Within DFT-r2SCAN, Sc4SbS3 (P63/mmc) is found to have a density of 4.26 g/cm3, an energy relative to competing phases of 38 meV/atom, a cohesive energy of the solid of 5.28 eV/atom and a N(E_F) of 0.55 per eV per atom.

Within r2SCAN+rVV10, the cadmium beryllium telluride CdBe2Te3 (Cc) is found to have a density of 5.48 g/cm3, an energy relative to competing phases of 30 meV/atom and a cohesive energy of the solid of 3.22 eV/atom.

Within DFT-r2SCAN, the titanium ruthenium oxide TiRu2O6 (P2_12_12) is found to have a density of 6.04 g/cm3, an energy relative to competing phases of 45 meV/atom and a cohesive energy of the solid of 5.67 eV/atom.

Within r2SCAN+U, the gallium vanadium oxide GaVO4 (P2/c) is found to have a density of 5.31 g/cm3 and an energy relative to competing phases of 36 meV/atom.

SnCu2BaTe2Se2 (P3_121) (spin polarisation off) was studied in r2SCAN+rVV10, where its density equals 5.70 g/cm3 and its cohesive energy of the solid equals 3.77 eV/atom.

Experiment gives Mg2B2O5 (P-1) a density of 2.92 g/cm³ (triclinic). Within DFT-r2SCAN, Mg2B2O5 (P-1) is found to have a density of 2.92 g/cm3, an energy relative to competing phases of -17 meV/atom and a cohesive energy of the solid of 6.18 eV/atom.

B5CN4 (R3m) was studied in DFT-r2SCAN, where its density equals 3.37 g/cm3, its energy relative to competing phases equals 155 meV/atom, its cohesive energy of the solid equals 6.74 eV/atom and its N(E_F) equals 0.05 per eV per atom.

Within optB86b-vdW, Sn5Se4S (R-3m) is found to have a density of 5.86 g/cm3, an energy relative to competing phases of 14 meV/atom and a N(E_F) of 0.01 per eV per atom.